{"formula": "CoRu₂", "sg": "P3̄m1", "case": "Pd-on-Ru substitution, 1 out of 18", "xc": "r²SCAN", "DOS near E_F (about ±0.4 eV) [states/eV per atom]": 1.122, "spin polarisation in the vicinity of the Fermi level [%]": -16.13, "maximum spin magnetic moment on a single atom [μB]": 2.003}
{"formula": "A15 AuTi₃", "case": "Ni-on-Au substitution, Ni doping level: 25%", "xc": "WC", "DOS near E_F (about ±0.4 eV) [states/eV per atom]": 1.186}
{"formula": "Pt5Ag3", "sg": "C2/m", "case": "Li substituting for Ag (site 1 of 2), 1 in 9", "xc": "GGA-PBEsol", "DOS near E_F (about ±0.4 eV) [states/eV per atom]": 0.913}
{"formula": "AgPtY₂", "sg": "P4/mmm", "case": "Al-on-Pt substitution, 1 out of 8", "xc": "r²SCAN", "DOS near E_F (about ±0.4 eV) [states/eV per atom]": 0.612}
{"formula": "Y₄CNSe₂", "sg": "P2/m", "case": "S-on-N substitution, 1 out of 4", "xc": "vdW-DF3-opt2", "DOS near E_F (about ±0.4 eV) [states/eV per atom]": 0.280}
{"formula": "Co₃Ti₇", "sg": "P6₃mc", "case": "neutral Ti vacancy (site 3 of 3), 40-atom host supercell", "xc": "r²SCAN", "DOS near E_F (about ±0.4 eV) [states/eV per atom]": 1.137}
{"formula": "La6IrCoPt2", "sg": "R3", "case": "neutral Pt interstitial, 30-atom cell", "xc": "r²SCAN+rVV10", "DOS near E_F (about ±0.4 eV) [states/eV per atom]": 0.736}
{"formula": "Sn₅Cu₆Au", "sg": "Pm", "case": "Ge-on-Sn substitution (site 4 of 5), 1 out of 10", "xc": "HSE", "DOS near E_F (about ±0.4 eV) [states/eV per atom]": 0.271}
{"formula": "Ni₃Sb₂As₂", "sg": "P2₁/c", "xc": "GGA-PBEsol", "DOS near E_F (about ±0.4 eV) [states/eV per atom]": 0.510, "G_H [GPa]": 44.59, "VRH-averaged elastic modulus E [GPa]": 118.9, "Poisson's ratio ν_H in the Hill approximation": 0.333, "speed of sound (longitudinal, polycrystalline) [km/s]": 4.695, "isotropic aggregate V_S [km/s]": 2.350}
{"formula": "W₂Ta₂S₇Te", "sg": "P3m1", "xc": "rVV10", "DOS near E_F (about ±0.4 eV) [states/eV per atom]": 0.377}
{"formula": "PdPt₂Ge", "sg": "Fmmm", "case": "Sn-on-Ge substitution, 1 out of 8", "xc": "GGA-PBEsol", "DOS near E_F (about ±0.4 eV) [states/eV per atom]": 0.337}
{"formula": "Cu₂BeGeSe₄", "sg": "Amm2", "xc": "optPBE-vdW", "DOS near E_F (about ±0.4 eV) [states/eV per atom]": 0.363}